CaF2-type NiSi₂; PBE (remark: without LO-TO splitting); ω_max(Γ): 313 cm⁻¹